{"formula": "In₃BiSe₆", "sg": "P2₁/m", "xc": "MACE-MPA-0+D3(BJ) (machine-learned potential)", "lowest optical phonon at the zone centre (negative if imaginary) [cm⁻¹]": 21.51}
{"formula": "Tl₂Pd₃Se₂", "sg": "R3̄m", "case": "neutral Tl monovacancy (VTl) (8-fold site), 28-atom supercell", "xc": "OFR2", "density of states within about 0.4 eV of the Fermi level [states/eV per atom]": 0.541}
{"formula": "BaCu2In", "sg": "R-3m", "case": "neutral Ba vacancy, 32-atom cell, from the pure elements", "xc": "SevenNet-0 (machine-learned potential)", "defect formation energy [eV]": 1.99}
{"formula": "NpSb₂", "sg": "Cmce", "case": "(110) face, 8.6 Å thick layer", "xc": "r2SCAN meta-GGA", "work function [eV]": 3.73}